First-principles data

1. CsSn4Bi3 in P4/mmm: DFT-HSE06 E$_{form}$ 0.0 eV/atom
2. LaIrGa5 in P4/mmm: DFT-PBEsol E$_{form}$ -0.6 eV/atom
3. Pt$_2$RhZn in Pmm2, no. 25: rMS-RPBEl E$_{form}$ -0.2 eV/atom
4. Ti3CoIr2Al6 in Cmmm: SevenNet-l3i5 (machine-learned potential) (remark: doubtful: it relaxed to a cell whose proportions differ from the given one's by over 8%) E$_{form}$ -0.6 eV/atom
5. Sc$_2$AgSn in Fm$\bar{3}$m, no. 225: AM05 E$_{form}$ -0.5 eV/atom
6. MgBi$_2$O$_6$ in C2/m, no. 12: RPA@r2SCAN E$_{form}$ -1.2 eV/atom
7. strontium molybdenum trioxide (SrMoO$_3$) in C2/m, no. 12: DFT-PBEsol E$_{form}$ -2.5 eV/atom; vs lab value: SrMoO3 (Pm-3m): formation enthalpy = -306 kcal/mol, or -2.65 eV/atom (298 K)
8. Au8OF6 in R-3: r2SCAN+D3(BJ)-ATM E$_{form}$ -0.4 eV/atom
9. NbRuAl in Cmcm, no. 63: DFT-PBEsol E$_{form}$ -0.4 eV/atom
10. CaCu3Si in I4mm: r2SCAN+SOC E$_{form}$ -0.2 eV/atom
11. Sr$_2$LaNbO$_6$ in C2/m, no. 12: BEEF-vdW E$_{form}$ -3.1 eV/atom
12. MnNiPdSe$_6$ in P312, no. 149: DFT (LDA) (remark: not the ground state; doubtful: it includes the strain energy of another functional's geometry) E$_{form}$ -0.3 eV/atom
13. ordered HgSe$_{0.5}$Te$_{0.5}$ in Pmmn, no. 59: SOGGA11 E$_{form}$ -0.1 eV/atom
14. NaCdSb in P4/nmm, no. 129: r2SCAN+rVV10 (remark: doubtful: it includes the strain energy of another functional's geometry) E$_{form}$ -0.4 eV/atom
15. Na2LiVS2Se2 in P2: PET-MAD-S 1.6 (machine-learned potential) E$_{form}$ -1.2 eV/atom
16. HfZrMoGa in P4mm: vdW-DF3-opt2 E$_{form}$ -0.4 eV/atom
17. Y$_2$AsTe in R3m, no. 160: DFT-r2SCAN E$_{form}$ -1.7 eV/atom
18. Li$_4$HgP$_2$ in R$\bar{3}$m, no. 166: DFT-PBEsol E$_{form}$ -0.5 eV/atom
19. TiTaMoRu$_3$ in P3m1, no. 156: DFT-PBEsol E$_{form}$ -0.2 eV/atom
20. TaPd$_2$Cu in I4/mmm, no. 139: rev-vdW-DF2 E$_{form}$ -0.3 eV/atom
21. LiTaPtHg in F$\bar{4}$3m, no. 216: rSCAN E$_{form}$ -0.2 eV/atom
22. ZnFe7N2 in I4/mmm: DFT-PBEsol E$_{form}$ 0.0 eV/atom
23. Pd2InTi in P4/mmm: DFT-r2SCAN E$_{form}$ -0.6 eV/atom
24. BeHgMnSe3 in Imm2: r2SCAN+rVV10 (remark: not the ground state; doubtful: it includes the strain energy of another functional's geometry) E$_{form}$ -0.6 eV/atom
25. NbCuIn$_2$ in P4/mmm, no. 123: DFT-PBEsol E$_{form}$ 0.0 eV/atom
26. WTa2V3C3 in P3m1: optPBE-vdW E$_{form}$ -0.5 eV/atom
27. V$_6$CO$_2$ in P$\bar{3}$1m, no. 162: MS1 (remark: doubtful: it includes the strain energy of another functional's geometry) E$_{form}$ -1.0 eV/atom
28. Ga$_2$AlN$_3$ in C222$_1$, no. 20: DFT (LDA) E$_{form}$ -1.1 eV/atom
29. CaMgTe$_2$ in R$\bar{3}$m, no. 166: BLYP (remark: doubtful: it includes the strain energy of another functional's geometry) E$_{form}$ -1.3 eV/atom
30. NaCuS in P-6m2: DFT-PBEsol E$_{form}$ -0.7 eV/atom
31. ordered CaS$_{0.8}$Se$_{0.2}$ in C2/m, no. 12: PET-OMat-S (machine-learned potential) E$_{form}$ -2.1 eV/atom
32. Ga3Al2P2Sb3 in R3m: DFT-r2SCAN E$_{form}$ -0.4 eV/atom